r2SCAN meta-GGA run on Ag1 Ti2 (I4/mmm), Rh atom occupying an Ag lattice site (Rh_Ag), substitution level 1/9 finished: substitution energy E_sub = -1.25 eV
WC run on Heusler ScCu2Ga (Fm-3m), (110) surface, 4.3 Å film finished: calculated band gap = 0.00 eV
r2SCAN meta-GGA run on Ge1 N2 Sr1 (P2_1/c), (001)-oriented surface, 10.5 Å thin film finished: IP = 3.34 eV
BEEF-vdW run on Cd1 Pb3 Zr5 (P6_3/mcm) finished: D(E) averaged from about 0.4 eV below to about 0.4 eV above EF = 0.817 states/eV per atom
r2SCAN meta-GGA run on Au6AgSn8 (R-3) finished: D(E) averaged from about 0.4 eV below to about 0.4 eV above EF = 0.381 states/eV per atom
r2SCAN+D3(BJ)+SOC run on Hf2TiSiC4 (P3m1) (remark: doubtful: it includes the strain energy of another functional's geometry) finished: formation enthalpy = -0.30 eV atom⁻¹
GGA-PBEsol run on HfCoSi3 (Cmmm) finished: D(E) averaged from about 0.2 eV below to about 0.2 eV above EF = 0.276 states/eV per atom, Voigt–Reuss–Hill shear modulus = 97.25 GPa, Young's modulus E in the Hill approximation = 244.7 GPa, Poisson's ratio from the Hill-averaged bulk and shear moduli = 0.258, longitudinal acoustic velocity (polycrystalline average) = 6.353 km s⁻¹, shear sound speed (polycrystalline) = 3.629 km s⁻¹
r2SCAN meta-GGA run on Ba6AlIn3O12 (Amm2) finished: average distance from Al to its 5 nearest neighbors = 1.932 Å
r2SCAN meta-GGA run on Ge1 I3 Tl1 (Pnma) finished: calculated band gap = 2.21 eV
DFT-LDA run on SrTa4O11 (P6322) (remark: doubtful: it includes the strain energy of another functional's geometry) finished: formation enthalpy = -3.36 eV atom⁻¹
GGA-PBEsol run on Al2 Ir3 Mo1 (P4/mmm), (110)-oriented surface, 12.2 Å thin film finished: electron work function = 4.88 eV
DFT-LDA run on Ga4 In4 P1 Sb7 (Pm), neutral P-on-Sb antisite (P_Sb) (site 4 of 7), 32-atom cell, μi = μi(pure element) (remark: doubtful: it includes the strain energy of another functional's geometry) finished: E_form = 0.12 eV
r2SCAN+rVV10 run on Mn3 O4 Rb2 (P-1), Zn atom occupying a Mn lattice site (Zn_Mn) (site 2 of 2), substitution level 1/12 (remark: not the ground state) finished: net spin magnetisation per cell = 55 μB, maximum local spin moment = 4.165 μB
HSE06 hybrid DFT run on Ba3 Co4 Ge4 (I-43m), neutral native Co interstitial (Co_i), 33-atom cell, μi = μi(pure element) (remark: doubtful: it includes the strain energy of another functional's geometry) finished: E_form = 2.77 eV
SCAN run on Ca2 Ga3 Pd4 Si1 (P-4m2) finished: D(E) averaged from about 0.4 eV below to about 0.4 eV above EF = 0.436 states/eV per atom
DFT-LDA run on Al1 In4 Mg5 (P4/mmm) finished: D(E) averaged from about 0.2 eV below to about 0.2 eV above EF = 0.382 states/eV per atom